Computed values

compound & symmetry & system & functional & remark & result \\
\hline
Ti$_{2}$SnO$_{6}$ & P-31m, trigonal & (10-11) facet & DFT-r2SCAN & - & ionization potential (IP) 7.66 eV \\
CaPt$_{2}$Al$_{2}$ & I4/mmm, tetragonal & (103) facet & DFT-r2SCAN & - & work function Φ 3.90 eV \\
Y$_{2}$O$_{2}$Se & P6$_{3}$/mmc, hexagonal & - & DFT-HSE06 & - & calculated smallest valence-to-conduction band separation at the same k-point 3.22 eV; calculated fundamental gap including spin–orbit effects 2.96 eV \\
Rh$_{2}$Ir & P6$_{3}$/mmc, hexagonal & - & DFT-PBEsol & - & mean atomic volume 13.7 A^3/atom \\
LaOs$_{2}$B$_{2}$ & Fddd, orthorhombic & (111) facet & DFT-r2SCAN & - & work function Φ 2.97 eV \\
Ca$_{3}$In$_{2}$Si$_{3}$O$_{12}$ & Ia-3d, cubic & - & r²SCAN, averaged at 300 K, over all directions & - & average hole effective mass 14.04 m_0 \\
YBC & Cmcm & - & DFT-r2SCAN & - & density ρ 4.76 g/cm³; ΔE vs. competing phases 54 meV atom⁻¹; energy of cohesion 6.52 eV atom⁻¹; DOS at E$_{F}$ 0.19 per eV per atom \\
LiCr(TeO$_{3}$)$_{2}$ & P3, trigonal & (0001) facet & r²SCAN+U & - & surface energy σ 0.83 J/m² \\
ZnAl$_{4}$P$_{4}$S & R3m, rhombohedral & temperature: 300, grain: 20 & Boltzmann equation in PET-MAD, on a structure that the potential relaxed and DFT didn't & - & relative coherence contribution to the lattice thermal conductivity at 300 K (BTE, machine-learned potential) 1.01 %; MLIP-BTE ratio of four-phonon to total scattering for heat-conducting modes at T = 300 K 9.9 %; phonon mean free path at 50% cumulative lattice thermal conductivity at 300 K (BTE, machine-learning potential) 75.2 nm; a-axis lattice thermal conductivity at 300 K (BTE, machine-learned potential) 30.61 W m⁻¹ K⁻¹; phononic thermal conductivity κ$_{ph}$ parallel to the crystallographic b axis at 300 K from the BTE with a machine learning potential (MLP) 30.61 W m⁻¹ K⁻¹; lattice thermal conductivity κ$_{L}$ in the c direction at 300 K from the phonon BTE with a machine learning interatomic potential 13.18 W m⁻¹ K⁻¹ \\
InSbO$_{3}$ & Pnma, orthorhombic & - & r²SCANh & without LO-TO splitting & top zone-centre optical mode 626 cm⁻¹ \\
LiTiO$_{2}$ & P-4m2, tetragonal & - & DFT-r2SCAN & - & calculated E$_{gap}$ 0.00 eV \\
Ca$_{2}$Fe$_{2}$O$_{5}$ & Pnma, orthorhombic & temperature: 300 & Boltzmann equation in PET-OMat, on a structure that the potential relaxed and DFT didn't & - & mean lattice thermal conductivity κ$_{L}$ at 300 K (BTE, machine learning potential) 3.44 W m⁻¹ K⁻¹; largest principal value of the lattice thermal conductivity tensor at 300 K (machine learning interatomic potential, phonon BTE) 3.92 W m⁻¹ K⁻¹; smallest eigenvalue of κ$_{lat}$ (ML potential, phonon BTE, T = 300 K) 2.98 W m⁻¹ K⁻¹; max-to-min anisotropy ratio of the phonon thermal conductivity at 300 K from BTE calculations with a machine-learned force field 1.32; average isotopically pure lattice thermal conductivity at 300 K (BTE, machine-learning potential) 3.45 W m⁻¹ K⁻¹; average phonon linewidth-to-frequency ratio at 300 K from the Boltzmann transport equation with a machine-learned interatomic potential 3.09 % \\